DFT results

| compound | functional | remark | push-out rate per path for descending the step at 25 °C [s⁻¹] | push-out rate per path for descending the step at 100 °C [s⁻¹] | push-out rate per path for descending the step at 250 °C [s⁻¹] | push-out rate per path for descending the step at 400 °C [s⁻¹] |
|---|---|---|---|---|---|---|
| single Ru adatom at a close-packed step on vicinal Ag(100) | transition-state theory on PBEsol with r²SCAN+rVV10's prefactor | the same calculation in r2SCAN+rVV10 missed its lab check on barriers; the adatom is metastable, as it's lower once it enters or rearranges the surface; the prefactor is assumed, and may be tenfold off | 4.4e+07 | 4.3e+08 | 5.8e+09 | 2.4e+10 |